{"compound": "In2Te3", "space_group": "R-3c", "system": "(10-11) surface, 6.1 Å film", "method": "GGA-PBEsol", "ionization potential [eV]": 5.22}
{"compound": "Ba2MgBi2(100)", "space_group": "Cmc2_1", "system": "7.5 Å film", "method": "r2SCAN meta-GGA", "ionization potential [eV]": 3.40}
{"compound": "CsAcS2(11-20)", "space_group": "R-3m", "system": "11.1 Å film", "method": "r2SCAN+rVV10", "ionization potential [eV]": 4.13}
{"compound": "RaGa2Br6", "space_group": "R3", "system": "2D form, 4 layers", "method": "mTASK", "remark": "doubtful", "ionization potential [eV]": 7.18}
{"compound": "BaIrSbO6(11-20)", "space_group": "P312", "system": "5.3 Å film", "method": "GGA-PBEsol", "ionization potential [eV]": 5.44}
{"compound": "HfZr2S6", "space_group": "R-3", "system": "2D form, 1 layer", "method": "optB88-vdW", "ionization potential [eV]": 6.72}
{"compound": "AuCoO2(11-20)", "space_group": "R-3m", "system": "4.3 Å film", "method": "HSE06 hybrid DFT", "ionization potential [eV]": 4.70}
{"compound": "stannous sulfide (SnS)", "space_group": "P2_12_12_1", "system": "(010) slab, 8.9 Å film", "method": "HISS", "ionization potential [eV]": 5.33, "lab value": "SnS (Pnma): ionisation energy 4.71 eV (single crystal, 300 K, XPS)"}
{"compound": "thallium(I) astatide (TlAt)", "space_group": "Fm-3m", "system": "(001) slab, 14.0 Å film", "method": "r2SCAN meta-GGA", "ionization potential [eV]": 5.33}
{"compound": "strontium fluorotitanate (SrTiF6)", "space_group": "Fm-3m", "system": "(001) slab, 12.8 Å film", "method": "GGA-PBEsol", "ionization potential [eV]": 8.94}
{"compound": "HgZn4Te5(11-20)", "space_group": "R3m", "system": "4.4 Å film", "method": "GGA-PBEsol", "ionization potential [eV]": 5.30}
{"compound": "Tl4ZrTe4(110)", "space_group": "C2/m", "system": "8.1 Å film", "method": "r2SCAN+rVV10", "ionization potential [eV]": 4.68}
{"compound": "titanium orthosilicate (TiSiO4)", "space_group": "P-42_1m", "system": "(100) slab, 8.7 Å film", "method": "TM", "ionization potential [eV]": 7.66}
{"compound": "KAgSe", "space_group": "P4/nmm", "system": "(100) surface, 8.9 Å film", "method": "GGA-PBEsol", "ionization potential [eV]": 3.46}
{"compound": "VSnPtSe6", "space_group": "Cm", "system": "sheet, 2 layers", "method": "HSE06+D3(BJ)", "ionization potential [eV]": 5.97}
{"compound": "strontium dioxide (SrO2)", "space_group": "Cmcm", "system": "(100) slab, 7.7 Å film", "method": "r2SCAN+D3(BJ)", "ionization potential [eV]": 4.30}